Computed values

With PBEsol on HSE06 geometries, we obtain for a substitutional lithium impurity at the zirconium site in m-ZrO₂ (charge -2, spin 1/2, about C1 symmetry, nucleus: Zr with 7 O at 2.03 to 2.25 Å, 2.17 Å from the atom with the most spin) (remark: this charge is never the stable one; the sign means little, as η is near 1) a ⁹¹Zr quadrupole coupling constant CQ of 9.17 MHz.

Calculations on Y on Hf's site next to interstitial H in HfZrO4 (space group Pc) (polar orthorhombic phase, Hf and Zr in alternate (001) planes, charge -1, spin 1/2, about C1 symmetry, nucleus: Zr with 7 O at 2.03 to 2.30 Å, 3.55 Å from the atom with the most spin) with DD-PBE0 on HSE06 geometries (remark: not checked against measurements; this charge is never the stable one; the sign means little, as η is near 1) yield a ⁹¹Zr quadrupole coupling constant CQ of 21.2 MHz.